Be2Hf (P6/mmm), +2.25% uniaxial strain along [11-20]; DFT-r2SCAN; avg. transverse strain εT -0.382 %
Cd2GeSe4 (#1); DFT-r2SCAN (remark: doubtful); harmonic mean of the directional hole effective masses 0.985 m0
intermetallic CeYLi4In2 (#123); DFT-PBEsol (remark: doubtful); total magnetic moment per atom 0.1 Bohr magnetons per atom
intermetallic PdNi2AgIn2 (#65); DFT-PBEsol; DOS near EF (about ±0.2 eV) 0.610 states/eV per atom